First-principles data

At the transition-state theory on optB88-vdW//r²SCAN+rVV10 level, the reaction O-H* + Ta(NMe2)5 → O-Ta(NMe2)4* + HNMe2 (Ta(NMe2)5 = pentakis(dimethylamido)tantalum) at a full inhibitor layer of acetic acid (bound by AcOH + OH* → C2H3O2* + H2O; 3.4 per nm²), less one molecule per cell, on a-SiO$_{2}$ (4.1 OH/nm²) (1.45 nm² supercell, gas pressure 10 Pa) (remark: not checked against measurements; from a constrained structure, not a true saddle; one patch of a glass that a learned potential made; the slab has a lower form; with estimated vibrations) shows a log10 of the net rate per site in s⁻¹, ignoring competing reactions (150 °C) of 3.8, a log10 of the net rate per site in s⁻¹, ignoring competing reactions (250 °C) of 2.4 and a log10 of the net rate per site in s⁻¹, ignoring competing reactions (350 °C) of 1.4. At the transition-state theory on optB88-vdW//r²SCAN+rVV10 level, the reaction C4H12NOSi* + H2O → C4H13NOSi + OH* at a full inhibitor layer of bis(dimethylamino)dimethylsilane (bound by SiMe2(NMe2)2 + H* → SiC4H12N* + C2H7N; 1.8 per nm²) on a-Al$_{2}$O$_{3}$ (7.2 OH/nm²) (1.11 nm² supercell, gas pressure 10 Pa) (remark: r2SCAN+rVV10 missed its lab check on layers' densities and losses; one patch of a glass that a learned potential made; the slab has a lower form) shows a log10 of the net rate per site in s⁻¹, ignoring competing reactions (150 °C) of -6.1, a log10 of the net rate per site in s⁻¹, ignoring competing reactions (250 °C) of -3.8, a log10 of the net rate per site in s⁻¹, ignoring competing reactions (350 °C) of -2.9 and a log10 of the net rate per site in s⁻¹, ignoring competing reactions (450 °C) of -2.4. At the transition-state theory on rev-vdW-DF2//r²SCAN+rVV10 level, the reaction [C11H19O2]* + HfCl4 → Cl* + [C11H19O2]HfCl3 at a full inhibitor layer of 2,2,6,6-tetramethyl-3,5-heptanedione (enol) (bound by Hthd + NH2* → C11H19O2* + NH3; 1.7 per nm²), less one molecule per cell, on amorphous Si3N4 with 4.3 NH2 and 4.3 NH per nm² (1.16 nm² cell, gas at 10 Pa) (remark: not checked against measurements; its edge-sharing tetrahedra may be unusually reactive; one patch of a glass that a learned potential made; the reference layer relaxed to a lower form; the slab has a lower form; with estimated vibrations) shows a log10 of the net rate per site in s⁻¹, ignoring competing reactions (150 °C) of -16.0, a log10 of the net rate per site in s⁻¹, ignoring competing reactions (250 °C) of -10.5 and a log10 of the net rate per site in s⁻¹, ignoring competing reactions (350 °C) of -7.3. At the transition-state theory on rev-vdW-DF2//r²SCAN+rVV10 level, the reaction toluidine → C7H8N* + H* (by C-H scission; toluidine = p-toluidine) on bare W(110) surface (1.13 nm² supercell, gas pressure 10 Pa) (remark: this method missed its lab check on sticking probabilities) shows a log10 of the net rate per site in s⁻¹, ignoring competing reactions (150 °C) of 4.4, a log10 of the net rate per site in s⁻¹, ignoring competing reactions (250 °C) of 4.3, a log10 of the net rate per site in s⁻¹, ignoring competing reactions (350 °C) of 4.3 and a log10 of the net rate per site in s⁻¹, ignoring competing reactions (450 °C) of 4.3. According to transition-state theory on rev-vdW-DF2//r²SCAN+rVV10, the reaction Hf(NMe2)4 → C8H23HfN4* + H* (by C-H scission, on the surface's metal atoms; Hf(NMe2)4 = tetrakis(dimethylamido)hafnium) at a full inhibitor layer of 3-hexyne (bound by hexyne → C6H9* + ½ H2; 2.8 per nm²) on clean TiN(100) surface (1.78 nm² supercell, gas pressure 10 Pa) (remark: not checked against measurements; a product has no bond to the surface, and might desorb; assumes that the H is carried off; from a constrained structure, not a true saddle; its electronic state is in doubt; with estimated vibrations) has a log10 of the net rate per site in s⁻¹, ignoring competing reactions (150 °C) of -20.9, a log10 of the net rate per site in s⁻¹, ignoring competing reactions (250 °C) of -18.4 and a log10 of the net rate per site in s⁻¹, ignoring competing reactions (350 °C) of -16.7. At the transition-state theory on ωB97M-V//r²SCAN+rVV10 level, the reaction C4H9S* + H* → BuSH at a full inhibitor layer of butanethiol (bound by BuSH + OH* → C4H9S* + H2O; 3.3 per nm²) on a-HfO$_{2}$ (6.7 OH/nm²) (1.19 nm² periodic slab model) (remark: r2SCAN+rVV10 missed its lab check on layers' densities and losses; one patch of a glass that a learned potential made) shows a log10 of the net rate per site in s⁻¹, ignoring competing reactions (150 °C) of -10.0, a log10 of the net rate per site in s⁻¹, ignoring competing reactions (250 °C) of -4.6, a log10 of the net rate per site in s⁻¹, ignoring competing reactions (350 °C) of -1.0 and a log10 of the net rate per site in s⁻¹, ignoring competing reactions (450 °C) of 1.6. At the transition-state theory on r²SCAN+rVV10 level, the reaction [C2F3O2]* + Ru(tmm)(CO)3 → [C2F3O2]Ru(tmm)(CO)2* + CO (Ru(tmm)(CO)3 = tricarbonyl(trimethylenemethane)ruthenium) at a full inhibitor layer of CF3COOH (bound by CF3COOH → C2O2F3* + ½ H2; 6.3 per nm²), less one molecule per cell, on bare Ru(0001) (1.57 nm² cell, gas at 10 Pa) (remark: not checked against measurements; a higher saddle may lie on the way; an unconfirmed saddle; the separated products may be too high; with estimated vibrations) shows a log10 of the net rate per site in s⁻¹, ignoring competing reactions (150 °C) of -29.4, a log10 of the net rate per site in s⁻¹, ignoring competing reactions (250 °C) of -24.0 and a log10 of the net rate per site in s⁻¹, ignoring competing reactions (350 °C) of -20.4. According to transition-state theory on optB88-vdW//r²SCAN+rVV10, the reaction aniline → NHPh* + H* (by N-H scission) on bare Cu(111) surface (0.88 nm² supercell, gas pressure 10 Pa) (remark: r2SCAN+rVV10 missed its lab check on sticking probabilities; assumes that the H is carried off) has a log10 of the net rate per site in s⁻¹, ignoring competing reactions (150 °C) of -5.7, a log10 of the net rate per site in s⁻¹, ignoring competing reactions (250 °C) of -4.7, a log10 of the net rate per site in s⁻¹, ignoring competing reactions (350 °C) of -4.0 and a log10 of the net rate per site in s⁻¹, ignoring competing reactions (450 °C) of -3.5. According to transition-state theory on rev-vdW-DF2//r²SCAN+rVV10, the reaction Mo(CO)6 → Mo(CO)5* + CO* at a full inhibitor layer of C6H6 (bound by C6H6 → C6H5* + ½ H2; 2.6 per nm²) on bare Mo(110) surface (1.54 nm² supercell, gas pressure 10 Pa) (remark: not checked against measurements; from a constrained structure, not a true saddle; the inhibitors move aside, over an unknown barrier; the rate leaves out the wait in a deeper state, so may be far too fast; the top may be a constrained point on the way into the layer; with estimated vibrations) has a log10 of the net rate per site in s⁻¹, ignoring competing reactions (150 °C) of -6.7, a log10 of the net rate per site in s⁻¹, ignoring competing reactions (250 °C) of -5.8 and a log10 of the net rate per site in s⁻¹, ignoring competing reactions (350 °C) of -5.1.